Simulation summary

Q: What does HSE06 on r2SCAN geometries give for an O atom (bonded to 1 In, 1 Ga and 1 Zn; 3.41 Å from the defect) at interstitial H (charge -1; as H on metal; nearest metals Ga at 1.6 Å, Zn at 2.9 Å, Ga at 3.2 Å, In at 3.2 Å and Ga at 3.3 Å) in non-crystalline InGaZnO₄ (remark: such values missed their lab check; a learned potential made the glass; usually not the lowest form at this charge)?
A: The NQCC C_Q for ¹⁷O is 5.41 MHz.